Calculations on Ti2Se3 (#167) (under biaxial strain of +1% in the (0001) plane) with OFR2 yield a density of states within about 0.2 eV of the Fermi level of 0.688 states/eV per atom, an energy relative to the unstrained cell of 1.149 meV/atom and a mean in-plane stress, positive in tension of 1.100 GPa.

Calculations on LaScCu2 (P4/mmm) (on the lattice of LaScZn2) with r2SCAN+SOC yield a density of states within about 0.2 eV of the Fermi level of 0.861 states/eV per atom and a mean Fermi velocity of 3.872 10⁵ m/s.

With HSE06, we obtain for TiPSe (#71) a density of states within about 0.2 eV of the Fermi level of 0.118 states/eV per atom.

Calculations on Ta3TiN2 (P3m1) with WC yield a density of states within about 0.2 eV of the Fermi level of 0.414 states/eV per atom.

Calculations on NiAl4 (#166) with HISS yield a density of states within about 0.2 eV of the Fermi level of 0.271 states/eV per atom.

With HSE03, we obtain for Ba2TaSnO6 (P4/mmm) (at 12 GPa) a density of states within about 0.2 eV of the Fermi level of 0.239 states/eV per atom.

Calculations on Ta3AuZn2 (#123) with rVV10 yield a density of states within about 0.2 eV of the Fermi level of 0.515 states/eV per atom.

With AM05, we obtain for Ru3AgNi2 (P3m1) a density of states within about 0.2 eV of the Fermi level of 1.098 states/eV per atom, a spin polarisation near the Fermi level of -34.79 % and a largest spin moment on one atom of 0.404 μB.